{"compound": "near-interfacial V_O defect containing 2 added H atoms, m-HfO2(001) on a-SiO2", "system": "located in the monoclinic-phase HfO2, 0.2 Å off interface #1", "method": "HSE", "remark": "one site in one model; not checked against measurements", "total detachment energy of 2 H to free atoms at unchanged charge state 0 [eV]": 5.39, "total detachment energy of 2 H to free atoms at unchanged charge state -1 [eV]": 5.45, "total detachment energy of 2 H to free atoms at unchanged charge state -2 [eV]": 6.14, "binding energy (positive if bound) relative to 2 free H atoms (Fermi level at the CBM of monoclinic HfO2) [eV]": 6.14}
{"compound": "B on Si's site near the interface of SiO2 on Si0.75Ge0.25(001) strained to Si", "system": "layer: amorphous SiO2, distance from interface 1: 1.1 Å, bonded atoms: 4 O", "method": "TASK", "remark": "one site in one model; shallow levels aren't counted", "equilibrium defect charge state across the full band gap of Si0.75Ge0.25 [e]": -1}
{"compound": "α-AlF3", "space_group": "R-3c", "system": "interstitial Cr", "method": "r2SCAN with HSE06 band edges", "remark": "a lower state may be missing; the guest may have taken a host atom's site; a further charge may be stable", "minimum stable charge state [e]": -1}
{"compound": "amorphous GeSe network", "system": "reaction Ge-Ge + HF → Ge-F + H-Ge of one molecule with one Ge-Ge bond, product, at a typical 2.5 Å Ge–Ge bond, attacked Ge bonded to 2 Se and 2 Ge, leaving Ge to 2 Se and 2 Ge at 92°, 99° and 144° to the bond", "method": "r2SCAN+rVV10", "remark": "a learned potential made the glass", "distance between the attacked and leaving Ge atoms [Å]": 3.38, "distance of the molecule's fluorine atom from the attacked germanium atom [Å]": 1.81, "separation of the migrating hydrogen from the molecule-derived fluorine [Å]": 2.34, "distance between the leaving Ge and the transferred H [Å]": 1.54}
{"compound": "amorphous Ga2O3", "system": "Ga atom (bonded to 5 O; 3.51 Å from the defect) at interstitial H (charge +1; as a hydroxyl; nearest metals Ga at 2.4 Å, Ga at 2.5 Å, Ga at 2.7 Å, Ga at 3.0 Å and Ga at 3.5 Å)", "method": "HSE06 on r2SCAN geometries", "remark": "such values missed their lab check; a learned potential made the glass; includes a lasting rearrangement of the glass", "⁷¹Ga quadrupolar coupling constant C_Q [MHz]": 22.2}
{"compound": "initially bare In0.5Ga0.5As(110), after adsorbing 1.4 Cl per nm²", "system": "reaction Cl(g) → Cl(surface), 1.46 nm² cell", "method": "HSE06//r2SCAN+rVV10", "remark": "r2SCAN+rVV10 missed its lab check on metals; a rebuilt layer, which a real surface needn't reach; the alloy is an ordered stand-in", "avg. reaction energy, zero to current coverage [eV]": -2.84}
{"compound": "HCOO adsorbed on Mo(110) precovered with 1.1 PhMe per nm²", "system": "supercell area of 1.75 nm²", "method": "rev-vdW-DF2", "minimum bond length from adsorbed-species oxygen to surface molybdenum [Å]": 2.15, "minimum bond length from adsorbed-species carbon to surface molybdenum [Å]": 2.24, "internal O-C bond length of the adsorbate [Å]": 1.38, "internal C-H bond length of the adsorbate [Å]": 1.10}
{"compound": "CH3F adspecies on the Si termination of Mo5Si3(110)", "method": "optB88-vdW//rev-vdW-DF2", "remark": "the same calculation in rev-vdW-DF2 missed its lab check", "adsorption energy E_ads (negative = bound) [eV]": -0.27, "E_form (ref. CH4(g), HF(g), H2(g)) [eV]": 0.81}
{"compound": "Cu(100) (clean surface)", "system": "N atom (in C6H16NSi; bonded to 2 C and Si) of reacted SiH3(NiPr2) (split into C6H16NSi (on Cu) and H (on Cu)), coverage 0.99 × 10¹⁴ cm⁻²", "method": "r2SCAN ΔSCF on r2SCAN+rVV10 geometries", "remark": "not checked against measurements; other products may be lower", "ΔBE(N 1s) vs. N bonded to 2 C and Si in SiH3(NiPr2)(g) (adsorbate-free surface work function added) [eV]": -1.12, "initial-state part of the N 1s shift (relative to N bonded to 2 C and Si in gaseous SiH3(NiPr2), after adding the adsorbate-free surface's work function) [eV]": 1.07, "final-state (screening) part of the N 1s shift (relative to N bonded to 2 C and Si in gaseous SiH3(NiPr2), after adding the adsorbate-free surface's work function) [eV]": -2.19}
{"compound": "diamond (C)", "system": "aluminum-beryllium pair (Al_C–Be_C), charge 0, spin 1/2, about Cs symmetry, nucleus: Al with 6 C at 1.87 to 2.22 Å and 1 Be at 1.94 Å, part of the defect, 1.97 Å from the atom with the most spin", "method": "HSE", "atomic spin population (Voronoi partitioning) [electrons]": 0.050, "Ns↑ − Ns↓ in the atom's PAW sphere [electrons]": -0.007, "local p-channel spin population (PAW-sphere projection) [electrons]": 0.027, "d-projected spin magnetization within the atom's PAW sphere [electrons]": 0.032}
{"compound": "amorphous Al2O3 with 7.2×10¹⁴ OH/cm²", "system": "reaction O-H* + TiCl4 → O-TiCl3* + HCl (first ligand exchange), 1.11 nm² supercell", "method": "transition-state theory on HSE06-D3(BJ)//r2SCAN+rVV10", "remark": "r2SCAN+rVV10 missed its lab check on barriers; a lower path may exist; one patch of a glass that a learned potential made; other bonds change too", "common logarithm of the rate constant in s⁻¹ for the adsorbed reactant to cross the barrier at 100 °C": 5.7, "common logarithm of the rate constant in s⁻¹ for the adsorbed reactant to cross the barrier at 200 °C": 7.3, "common logarithm of the rate constant in s⁻¹ for the adsorbed reactant to cross the barrier at 300 °C": 8.4, "common logarithm of the rate constant in s⁻¹ for the adsorbed reactant to cross the barrier at 400 °C": 9.1}
{"compound": "amorphous ternary oxide containing indium and zinc in a mole ratio of 2 to 1", "system": "O atom (bonded to 3 In and 1 Zn; 2.97 Å from the defect) at two interstitial H from a split H2 (charge 0; as one H on metal and a hydroxyl; the metals nearest to either H are Zn at 1.7 Å, In at 2.1 Å, In at 2.6 Å, In at 2.8 Å and In at 2.9 Å)", "method": "LAK on r2SCAN geometries", "remark": "such values missed their lab check; a learned potential made the glass", "C_Q(¹⁷O) [MHz]": 3.01}